Computed values

crystal  space group  functional  elastic constant (C15) [GPa]
TiMnS3  R-3  DFT (r2SCAN)  0.6